Simulation summary

charge-compensated Lu-doped tetragonal Hf₀.₅Zr₀.₅O₂ (P42/nmc) with Lu on 6.25% of cation sites and vacancies on 1.56% of O sites, in-plane lattice fixed to the polar phase's (111) plane at +2% biaxial strain, most stable orientation of this phase, one Hf₁₅Zr₁₅Lu₂O₆₃ special quasirandom structure by HSE06 on r²SCAN+rVV10 geometries (remark: the same calculation in r2SCAN+rVV10 missed its lab check; the tetragonal cell is distorted, and is tetragonal only on average) → energy relative to the polar Pca21 film 13.8 meV per formula unit
antipolar orthorhombic (Pbca) HfO2 with Sc on 12.5% of the cation sites and compensating vacancies on 3.12% of the O sites, clamped to the polar phase's (111) plane at -2% biaxial strain, in its own lowest orientation, one quasi-random Hf28Sc4O62 cell by r²SCAN (remark: not checked against measurements) → energy relative to the polar Pca21 film -13.4 meV per formula unit
oxygen-deficient ferroelectric o-phase Hf₀.₅Zr₀.₅O₂ (Pca2_1), uncompensated, O-site vacancy fraction 1.56%, in-plane lattice fixed to the polar phase's (001) plane at +2% biaxial strain, most stable orientation of this phase, one Hf₁₆Zr₁₆O₆₃ special quasirandom structure by r²SCAN+rVV10 (remark: not checked against measurements) → energy relative to the polar Pca21 film -9.7 meV per formula unit
polar orthorhombic (Pca21) ZrO2 with Sr on 6.25% of the cation sites and compensating vacancies on 3.12% of the O sites, clamped to the polar phase's (001) plane at +2% biaxial strain, in its own lowest orientation, one quasi-random Zr30Sr2O62 cell by HSE06 on r²SCAN+rVV10 geometries (remark: not checked against measurements) → energy relative to the polar Pca21 film -17.4 meV per formula unit